gas-phase formation of AlH(CH3)Cl and Sn(CH3)Cl3 from AlH(CH3)2 and SnCl4 via ligand exchange | ωB97M-V//ωB97X-D3(BJ) (remark: not checked against measurements) | enthalpy barrier at 298 K with respect to the free reactants on the singlet potential energy surface -5.3 kJ mol⁻¹
gas-phase reaction AlCl2F + HF → AlClF2 + HCl | CCSD(T)//ωB97X-D3(BJ) (remark: the same calculation in ωB97M-V missed its lab check on activation energies; the saddle lies below the separated products) | enthalpy barrier at 298 K with respect to the free reactants on the singlet potential energy surface -39.7 kJ mol⁻¹
gas-phase silylation Cu(dmap)2 + Si2H6 → Cu(SiH3)(dmap) + SiH3OCH(CH2N(CH3)2)(CH3), dmap: 1-dimethylamino-2-propoxide | ωB97M-V//ωB97X-D3(BJ) (remark: not checked against measurements) | enthalpic barrier at 298 K from infinitely separated reactants along the doublet reaction path 30.8 kJ mol⁻¹
WO2Cl + GeH3Cl abstraction channel of the gas-phase WO2Cl2 + GeH3 reaction | PBE0-D3(BJ)//ωB97X-D3(BJ) (remark: the same calculation in ωB97M-V missed its lab check on activation energies; the saddle lies below the separated products; strong spin-orbit coupling is left out) | enthalpic barrier at 298 K from infinitely separated reactants along the doublet reaction path 7.1 kJ mol⁻¹
gas-phase addition reaction of MoO2Br2 with HF giving MoO(OH)Br2F | PW6B95-D3(BJ)//ωB97X-D3(BJ) (remark: not checked against measurements) | enthalpy barrier at 298 K with respect to the free reactants on the singlet potential energy surface 55.4 kJ mol⁻¹
gas-phase abstraction Sc(Me-amd)3 + OH → Sc(CH3NC(CH2)NCH3)(Me-amd)2 + H2O, Me-amd: N,N'-dimethylacetamidinate | PBE0-D3(BJ)//ωB97X-D3(BJ) (remark: the same calculation in ωB97M-V missed its lab check on activation energies) | enthalpic barrier at 298 K from infinitely separated reactants along the doublet reaction path -32.6 kJ mol⁻¹
gas-phase reaction MoO(CH3O)3Cl + CH3OH → MoO(CH3O)4 + HCl | PW6B95-D3(BJ)//ωB97X-D3(BJ) (remark: the same calculation in ωB97M-V missed its lab check on activation energies; the saddle lies below the separated products) | enthalpy barrier at 298 K with respect to the free reactants on the singlet potential energy surface 3.9 kJ mol⁻¹
gas-phase protolysis Pt(CH3O)(CH3)2Cp + CH3OH → Pt(CH3O)2(CH3)Cp + CH4 | PW6B95-D3(BJ)//ωB97X-D3(BJ) (remark: the same calculation in ωB97M-V missed its lab check on activation energies; part of the path wasn't followed, so the barrier may be higher) | enthalpy barrier at 298 K with respect to the free reactants on the singlet potential energy surface 162.1 kJ mol⁻¹
abstraction reaction CoH(PF3)4 + H → Co(PF3)4 + H2 in the gas phase | PW6B95-D3(BJ)//ωB97X-D3(BJ) (remark: the same calculation in ωB97M-V missed its lab check on activation energies; part of the path wasn't followed, so the barrier may be higher) | enthalpic barrier at 298 K from infinitely separated reactants along the doublet reaction path -81.7 kJ mol⁻¹
gas-phase abstraction Ti(N(CH3)2)3Cp + CH3 → Ti(CH3NCH2)(N(CH3)2)2Cp + CH4 | PBE0-D3(BJ)//ωB97X-D3(BJ) (remark: the same calculation in ωB97M-V missed its lab check on activation energies) | enthalpic barrier at 298 K from infinitely separated reactants along the doublet reaction path 10.5 kJ mol⁻¹
gas-phase protolysis Pt(MeCp)(CH3)3 + CH3C(O)OH → Pt(CH3C(O)O)(CH3)3 + MeCpH, MeCpH: 1-methylcyclopentadiene | PBE0-D3(BJ)//ωB97X-D3(BJ) (remark: the same calculation in ωB97M-V missed its lab check on activation energies; part of the path wasn't followed, so the barrier may be higher) | enthalpy barrier at 298 K with respect to the free reactants on the singlet potential energy surface 59.2 kJ mol⁻¹
gas-phase oxidative addition IrCp + CH3OH → IrH(CH3O)Cp | r²SCAN-D4//ωB97X-D3(BJ) (remark: the same calculation in ωB97M-V missed its lab check on activation energies; strong spin-orbit coupling is left out) | transition-state enthalpy relative to the separated reactants at 298 K for the triplet pathway -76.0 kJ mol⁻¹